Calculated properties

1. monoclinic HfO2 (P21/c), Sc on Hf's site next to Si on Hf's site, charge -1: DFT (r2SCAN) Bader charge of one O atom 1.2 Å from the defect center -1.48 e, Bader charge of one O atom 1.3 Å from the defect center -1.48 e, partial charge q from Bader analysis of one O atom 2.5 Å away from the defect center, the lower in signed value of 2 types there -1.50 e, q_Bader(O) at 2.5 Å from the defect centre (mean of 2 atoms, higher-valued of 2 distinct sets there) -1.33 e, Bader charge of one O atom 2.9 Å from the defect center -1.35 e, Bader charge of one O atom 3.0 Å from the defect center -1.51 e
2. non-crystalline In-Zn oxide of metal composition In:Zn = 1:1, Zn atom (neighbours O at 2.00, 2.02, 2.04 and 2.08 Å; nearest metal Zn at 2.76 Å), defect-free, quenched sample 6: DFT (r2SCAN) (remark: not checked against measurements; a learned potential made the glass) initial-state Zn 1s binding energy relative to the average for zinc in the defect-free film 0.40 eV
3. gaseous AuCl(PH3), name: chloro(phosphine)gold: binary-encounter-Bethe (BEB) theory on G0W0 levels//ωB97X-D3(BJ) (remark: not checked against measurements) total electron-impact ionization cross section at 10 eV 0.0837 Å², total electron-impact ionization cross section at 12 eV 0.997 Å², total electron-impact ionization cross section at 15 eV 3.12 Å², total electron-impact ionization cross section at 20 eV 6.66 Å², total electron-impact ionization cross section at 30 eV 11.3 Å², total electron-impact ionization cross section at 50 eV 14.7 Å²
4. I-doped wurtzite CdS (P6₃mc) with I on 2.78% of the S sites (5.5×10²⁰ cm⁻³), periodic array of neutral dopants, at the undoped r2SCAN+rVV10 lattice, no spin-orbit coupling: HSE06 on r²SCAN geometries (remark: this method missed its lab check) computed band gap change of the undoped host at the same electron concentration in a jellium background -0.070 eV, blue shift of the absorption edge of the undoped host at the same electron concentration in jellium 1.053 eV, electron effective mass from the plasma frequency (undoped host in jellium, same n) 0.354 m₀, Drude plasma frequency of the pristine host with the same electron concentration and a uniform compensating background 1.47 eV
5. reaction MoCp(CO)2(NO)* → Mo(cyclo[CCHCHCHCH])(CO)2(NO)* + H* on Mo(321) precovered with 10.8 NH per nm², 1.67 nm² cell: harmonic transition-state theory on RPBE//rev-vdW-DF2 (remark: the surface itself rearranges; an adsorbed state may be short-lived; it may split as it lands; the barrier may be far too high, as the path may not begin at the reactant's lowest pose; may be too fast, as any rise to the separated fragments isn't counted) log10 of the forward rate coefficient in s⁻¹ at 200 °C -4.5, log10 of the forward rate coefficient in s⁻¹ at 300 °C -1.5, log10 of the forward rate coefficient in s⁻¹ at 400 °C 0.7
6. dissociation of adsorbed TaBr5 into TaBr4* and Br* on Si-terminated TaSi2(10-12) bearing 6.5 CH3 per nm², 1.53 nm² cell: rev-vdW-DF2 (remark: this method missed its lab check on clean surfaces' barriers; the saddle has no imaginary mode on a rigid slab; the surface itself rearranges; the layer rearranges into a higher form than its reference, and a lower one may exist; getting through the layer probably has a higher barrier) ETS relative to the gas-phase reactant -0.31 eV
7. nitrogen on the oxygen site near the interface of a-Al2O3 on a-In3GaZn2O8, 0.2 Å into the amorphous Al2O3 from interface 1, at a site bonded to 3 Al, Fermi level at the VBM of amorphous In3GaZn2O8, against N2 molecules and O2 molecules: DFT (r2SCAN) (remark: one site in one model; not checked against measurements) formation energy (q = +1) 4.66 eV, formation energy (q = 0) 5.32 eV, formation energy (q = -1) 5.95 eV
8. NiCl2(10-14) with one added NiCl2 unit, reaction Ni* + en(g) → Ni(en)* (en = ethylenediamine) at the added Ni atom (originally bonded to 4 Cl), 1.44 nm² cell: ωB97M-V//r²SCAN+rVV10 (remark: not checked against measurements) reaction energy of the ligand uptake step -2.95 eV
9. reaction NiCp(NO)* → Ni(Cp)* + NO* on Ni/Si-terminated NiSi(111) precovered with 7.8 Ni per nm², 1.16 nm² cell: rev-vdW-DF2 breaking Ni-N bond distance at the TS 3.16 Å, magnitude of the imaginary vibrational wavenumber at the saddle point, slab kept rigid 44 cm-1, Q_ads^TS (Bader, net) -0.80 e, ZPE(TS) − ZPE(reactant state) -0.04 eV
10. c-silicon, Bi-Sb pair (Bi_Si–Sb_Si), net spin 0 μB at charge +2 and 1 μB at charge +1: hybrid DFT (HSE06) (remark: the pair isn't bound at some charges; such energies were too low in their lab check) vertical emission energy for radiative electron capture at charge state +2 0.32 eV, vertical excitation energy from the defect level to the CBM, initial charge state +1 0.38 eV, vertical emission energy for radiative hole capture at charge state +1 0.75 eV, optical ionization energy (vertical) for hole detrapping from charge +2 0.81 eV
11. HCl-mediated oxidation of the Si-H linkage of cluster Si(GeH3)3-H (SiGe model) by H2O2 in H2O, 3 further explicit waters, etchant at 1 mol/L, its parts already together, one-step oxidation: ωB97M-V/C-PCM//B3LYP-D4 (remark: this method missed its lab check) ΔG of the reactant complex vs. separated reactants (25 °C) 40.9 kJ/mol, ΔG of the product complex vs. separated reactants (25 °C) -389.5 kJ/mol
12. a-In–Ga–Zn–O with cation ratio In:Ga:Zn = 2:3:1, Ga atom (neighbours O at 1.86, 1.90, 1.91 and 1.99 Å; H at 1.63 Å; nearest metal Ga at 3.00 Å; 1.63 Å from the defect) at an O vacancy with one H 2.9 Å away (charge -1; as H on metal; the missing O was bonded to 2 In and 2 Ga; the metals nearest to the vacant site are Zn at 0.9 Å, In at 2.2 Å, In at 2.4 Å, Ga at 2.6 Å and Zn at 3.4 Å): DFT (r2SCAN) (remark: not checked against measurements; a learned potential made the glass; metals trap two of the electrons, and in HSE06 such forms are almost never as stable as charge +1; without the cell's charged background, about 0.2 eV higher per unit of positive charge; with the core hole its sign may differ) initial-state Ga 1s binding energy relative to the average for gallium in the defect-free film -0.17 eV, change in the atom's initial-state Ga 1s binding energy on introducing the defect 0.02 eV
13. zinc-blende GaP (F-43m), Mg on Ga's site next to a vacancy of P, charge -2: DFT (r2SCAN) (remark: such values missed their lab check, which had only other elements; one k-point can split like atoms by about 0.3 eV) Ga 2p XPS binding energy shift from the pristine host (initial-state approximation, one atom 2.3 Å away from the defect center) -1.12 eV, Ga 2p XPS binding energy shift from the pristine host (initial-state approximation, one atom 2.5 Å away from the defect center) -0.05 eV, Ga 2p XPS binding energy shift from the pristine host (initial-state approximation, one atom 2.6 Å away from the defect center) -0.05 eV, mean P 2p BE shift vs. defect-free bulk in the initial-state approximation (2 atoms 3.1 Å from the defect centre, lower-valued of 2 groups at this distance) -1.11 eV, P 2p BE shift vs. defect-free bulk in the initial-state approximation (single atom 3.1 Å from the defect centre, higher-valued of 2 environments at this distance) -0.96 eV, P 2p ΔBE (initial state, defective minus perfect crystal, 2-atom average at 3.7 Å from the defect center) -0.39 eV
14. a-In–Ga–Zn–O with cation ratio In:Ga:Zn = 5:1:3, O atom (bonded to 2 In and 2 Zn; 3.32 Å from the defect) at an O vacancy holding one H (charge +1; as H on metal; the missing O was bonded to 3 In and 1 Zn; nearest metals Zn at 1.9 Å, In at 2.1 Å, In at 2.2 Å, In at 2.8 Å and Zn at 3.0 Å): LAK on r²SCAN geometries (remark: such values missed their lab check; a learned potential made the glass) ¹⁷O quadrupolar coupling constant C_Q 2.42 MHz
15. zinc-blende ZnS (F-43m), Al-Na pair (Al_Zn–Na_Zn), charge 0, Cs symmetry, local vibrational mode: the highest of 5 found about its light atoms, mainly a stretch of S-Al: HSE06 at r²SCAN's lattice (remark: the defect has a further local mode, which wasn't calculated) ω_harm (64-site cell, 1 k-point) 477 cm-1
16. Mn solute at the Σ9 (114)[1-10] STGB in fcc Rh, substituting for Rh, 0.82 solute atoms per nm²: LDA + Landauer transport (remark: the same calculation in r2SCAN missed its lab check on pure metals' clean boundaries; what a magnetic solute adds depends strongly on the functional; may not be converged) specific resistance, ↑ spin channel only 0.896 fΩ m², spin-down resistance-area product 0.919 fΩ m²
17. 4H-silicon carbide, S-N pair (S_C–N_i), on the hexagonal site of C, net spin 1 μB at charge 0 and 0 μB at charge -1, in a metastable form at charge 0: hybrid DFT (HSE06) (remark: one charge is never the lowest (negative U)) (0/1-) thermodynamic transition level above the valence band edge 1.50 eV, (0/1-) thermodynamic transition level below the conduction band edge 1.64 eV
18. gaseous SOCl2, name: thionyl chloride: G0W0@ωB97X-D3(BJ)//ωB97X-D3(BJ) vertical ionization energy from occupied level 7 (counted from the HOMO, degenerate levels as one) 16.2 eV, vertical ionization energy from occupied level 8 (counted from the HOMO, degenerate levels as one) 16.7 eV, vertical ionization energy from occupied level 9 (counted from the HOMO, degenerate levels as one) 17.0 eV
19. am-InGaZnO4, O atom (bonded to 2 Ga and 1 Zn; 2.76 Å from the defect) at an O vacancy holding one H (charge -1; as H on metal; the missing O was bonded to 2 Ga and 1 Zn; nearest metals Ga at 1.5 Å, Ga at 1.5 Å, Zn at 2.0 Å, Zn at 3.8 Å and In at 3.8 Å): DFT (r2SCAN) (remark: such values missed their lab check; a learned potential made the glass; metals trap two of the electrons, and in HSE06 such forms are almost never as stable as charge +1) ¹⁷O quadrupolar coupling constant C_Q 5.41 MHz, electric-field-gradient (EFG) asymmetry η 0.60
20. single arsenic vacancy near the interface of fully strained Al0.25Ga0.75As on (001)-oriented GaAs, 0.7 Å into the GaAs from interface 1, at a site bonded to 4 Ga: hybrid DFT (HSE06) (remark: one site in one model; this method missed its lab check) +1/-1 CTL relative to the GaAs VBM 0.67 eV, CTL (+1/-1) depth below the GaAs CBM 0.58 eV, +1/-1 CTL relative to the Al0.25Ga0.75As VBM 0.81 eV, CTL (+1/-1) depth below the Al0.25Ga0.75As CBM 0.76 eV
21. BN (F-43m), N on B's site, charge -1, spin 1/2, about Cs symmetry, nucleus: B with 4 N at 1.54 to 1.56 Å, 4.23 Å from the atom with the most spin, mean of 2 alike: DD-PBE0 on HSE06 geometries isotropic hyperfine parameter a for ¹¹B 3.17 MHz, axial part b of the boron-11 hyperfine tensor (where A∥ = a + 2b) 0.96 MHz, ¹¹B nuclear quadrupole coupling eQV_zz/h 0.16 MHz, site spin magnetisation (Voronoi-cell integration) 0.004 electrons
22. Ge(100)-(2×1):F with one F on each dimer atom, etch step (*Ge)2GeF2 + Cl(g) → (*Ge)GeClF2 + *Ge• (Cl• breaking the Ge-Ge back bond; once the site has reacted with 1 F2), 1.28 nm² cell: r²SCAN+rVV10 (remark: this method missed its lab check on barriers; no saddle was found; semilocal DFT tends to lower or remove radicals' barriers) activation energy from the initial state 0.00 eV
23. clean wurtzite ZnO(10-10), C atom (bonded to 3 H and O) of intact adsorbed MeOH, coverage 0.75 per nm²: r²SCAN ΔSCF on r²SCAN+rVV10 geometries (remark: not checked against measurements) C 1s binding energy shift relative to C bonded to 3 H and O in gas-phase methanol -0.69 eV, initial-state part of the C 1s shift (relative to C bonded to 3 H and O in gaseous MeOH) 0.85 eV, final-state (screening) part of the C 1s shift (relative to C bonded to 3 H and O in gaseous MeOH) -1.54 eV
24. wurtzite AlN (P63mc), Hf on Al's site next to a vacancy of N, charge 0, spin 1, about Cs symmetry, nucleus: N with 4 Al at 1.87 to 1.92 Å, 3.63 Å from the atom with the most spin, mean of 2 alike: DD-PBE0 on HSE06 geometries ¹⁴N Fermi contact hyperfine constant 9.23 MHz, nitrogen-14 anisotropic hyperfine parameter (A∥ − a)/2 1.23 MHz, ¹⁴N nuclear quadrupole coupling constant -0.14 MHz, site spin magnetisation (Voronoi-cell integration) 0.053 electrons
25. an extra W atom in fluorosilicate glass (SiOF) with 7% F, charge +1, mean over cells' lowest sites: DFT (r2SCAN) (remark: this method missed its lab check; the glass is a bond-switching model) minimum interatomic distance to W 1.87 Å
26. AlBrI2* → AlI2* + Br* over the clean Al-terminated D023-ZrAl3(110) surface: rev-vdW-DF2 (remark: this method puts whole depositions too far uphill) reaction energy E_rxn, non-interacting separate adsorbates -0.13 eV
27. loss of one H atom from adsorbed HCOOH to the Ru(0001) surface, leaving COOH* and H*, at a CH2CHCH2 precoverage of 2.9 per nm², 1.02 nm² cell: optB88-vdW//rev-vdW-DF2 (remark: the same calculation in rev-vdW-DF2 missed its lab check on clean surfaces' barriers; any barrier to entering the layer is left out) ETS relative to the gas-phase reactant -0.30 eV
28. MoCl5 on Si-terminated Mo3Si(110) with 5.9 preadsorbed CH3 per nm², 1.35 nm² cell: RPBE//rev-vdW-DF2 (remark: the same calculation in rev-vdW-DF2 missed its lab check on clean surfaces; the layer rearranges into a higher form than its reference, and a lower one may exist; it may split as it lands) change in adsorbate binding energy from the clean surface (positive = weakened, negative = strengthened) 2.92 eV
29. fluorinated m-ZrO2(001), 7.5 F nm⁻² in bridging sites, recoil ejection of O from the surface, kick along the outward normal to the O atom, which has 3 O-Zr bonds to the surface and lies 1.75 Å below the highest atom, 1.07 nm² cell at 0 K, one trajectory after a recoil of 12.27 eV: r²SCAN molecular dynamics O kinetic energy perpendicular to the surface at 4.48 fs 11.47 eV, O kinetic energy perpendicular to the surface at 9.2 fs 9.87 eV, O kinetic energy perpendicular to the surface at 13.49 fs 7.94 eV, O kinetic energy perpendicular to the surface at 19.48 fs 5.34 eV, O kinetic energy perpendicular to the surface at 26.56 fs 4.07 eV, O kinetic energy perpendicular to the surface at 33.38 fs 2.97 eV
30. Si3Ge (P-4m2) with P on 0.521% of the Si sites (1.9×10²⁰ cm⁻³), ordered alloy, periodic array of neutral dopants, site beside 4 Si, at the undoped r2SCAN lattice, site symmetry -42m, no spin-orbit coupling: TASK on r²SCAN geometries (remark: not checked against measurements; another form is close in energy, and other methods may prefer it; the sampled k-points may miss some valleys) Fermi level relative to the conduction band minimum of the undoped host at the same electron concentration with a jellium background 0.269 eV
31. cubic boron arsenide, Br at an interstitial site, in the lowest form on its migration path: hybrid DFT (HSE06) (remark: not checked against measurements) P_min (q = +1, EF at VBM), lowest principal value of the elastic dipole tensor Pij (P > 0 for expansion) 10.9 eV, P2 (principal elastic dipole components ordered P1 ≤ P2 ≤ P3, positive = expansive), q = +1, EF = E_VBM 15.5 eV, maximum principal elastic dipole, charge +1, EF − E_VBM = 0 (positive for expansion) 51.3 eV
32. exit-channel complex of the gas-phase TiBr4 + Ga(CH3)3 → Ti(CH3)Br3 + Ga(CH3)2Br ligand exchange, singlet: PW6B95-D3(BJ)//ωB97X-D3(BJ) (remark: not checked against measurements) relative enthalpy at 298 K (vs. separated reactants) -50.4 kJ/mol